Calculated properties

formula & case & theory & remark & Hf 4f7/2 CLS relative to the substrate component [eV] & ΔBE_initial(Hf 4f7/2) vs. substrate peak [eV] & final-state term of ΔE_B(Hf 4f7/2) relative to the substrate peak [eV] \\
\hline
fluorine-terminated m-HfO₂(001) with a bridging F density of 7.6 nm⁻² & surface Hf atom (bonded to 4 O and 2 F; 1.1 Å below the surface's top heavy atom; one of 4 alike) & r2SCAN ΔSCF on r2SCAN+rVV10 geometries & its lab check passed, but had no case like this; one of several forms of this termination; the surface is metastable, as it has a lower form; less sure for a transition metal in a compound & 0.17 & -0.20 & 0.37 \\